According to WC, Ti6Nb3Ni2Pd (#65) (remark: doubtful: it includes the strain energy of another functional's geometry) has a mixing energy relative to Ti2NbPd and Ti2NbNi in the P4/mmm structure of 6.907 meV atom⁻¹.